Simulation summary

With LDA on r²SCAN+rVV10 geometries, we obtain for a free-standing (100) film of 8 cation layers cut from tetragonal (P42/nmc) HfO2 (indexed on a 3.6 × 3.6 × 5.2 Å cell, with 3 HCl taken up on each face per 37 Å² cell) (remark: not checked against measurements; some molecules are loosely bound and turn easily; sensitive to the arrangement of H) a vacuum-level difference ΔE_vac between the two sides (absolute value) of 0.00 eV. With LDA on r²SCAN+rVV10 geometries, we obtain for a slab model of the monoclinic ZrO2 (111) surface (P21/c, free-standing, 2 cation layers) (with 4 H2O taken up on each face per 49 Å² cell) (remark: not checked against measurements; sensitive to the arrangement of H) a vacuum-level difference ΔE_vac between the two sides (absolute value) of 0.02 eV. With LDA on r²SCAN+rVV10 geometries, we obtain for a vacuum-separated Hf0.5Zr0.5O2 (010) slab containing 2 cation planes and constructed from the non-centrosymmetric orthorhombic structure (space group Pca2_1) (polar axis c, Hf and Zr in alternate planes, with 2 H2O taken up on each face per 27 Å² cell) (remark: not checked against measurements; sensitive to the arrangement of H) a vacuum-level difference ΔE_vac between the two sides (absolute value) of 0.00 eV.